First-principles data

1. TiPdSi$_{2}$ in Pmc2$_{1}$, (0 1 0) slab, film thickness 14.3 Å: AM05 workfunction 4.50 eV
2. half-Heusler LuNiSb, (1 1 0) slab, film thickness 8.7 Å: PBE workfunction 3.49 eV
3. HfTi3 in P4/mmm, (110) surface, 4.2 Å film: r²SCAN+SOC workfunction 3.98 eV
4. ordered Hf$_{0.5}$Ti$_{0.5}$Si in Pmc2$_{1}$, (0 1 0) slab, film thickness 5.1 Å: PBE workfunction 4.13 eV
5. CoWP in Pnma, (0 0 1) slab, film thickness 13.4 Å: PBEsol workfunction 4.40 eV
6. SbNbSe4, sheet, under +3% of biaxial strain in its plane: r2SCAN workfunction 5.53 eV
7. FeNi$_{3}$S$_{4}$, two-dimensional structure: r2SCAN (remark: doubtful) workfunction 5.19 eV
8. CuZnSSe in P3m1, (11$\bar{2}$0) slab, film thickness 7.6 Å: PBE workfunction 5.71 eV
9. ordered Ta$_{0.5}$Nb$_{0.5}$C in R$\bar{3}$m, (11$\bar{2}$0) slab, film thickness 9.4 Å: PBEsol workfunction 4.00 eV
10. AlB2-type NbB2 in P6/mmm, (11-20) surface, 10.8 Å film: WC workfunction 4.75 eV [measured: NbB2 (P6/mmm): work function = 4.07 eV (298 K)]
11. Nb$_{2}$SC MAX phase, (11$\bar{2}$0) slab, film thickness 4.9 Å: PBE workfunction 3.96 eV
12. MnP-type NiSi in Pnma, (001) surface, 11.2 Å film: revPBE workfunction 4.36 eV [measured: NiSi (Pnma): work function = 4.84 eV (approximate value)]
13. HfIr3 in Pm-3m, (111) surface, 9.1 Å film: PBE workfunction 4.90 eV
14. AuCd, (11$\bar{2}$0) surface slab, ~8 Å thick: PBE workfunction 4.32 eV
15. Sn, (100) surface slab, approximately 9 Å thick, with Al on the outermost Sn sites: PBE workfunction 4.10 eV
16. L12 PtNi$_{3}$, (1 1 1) slab, film thickness 6.3 Å: r2SCAN workfunction 4.84 eV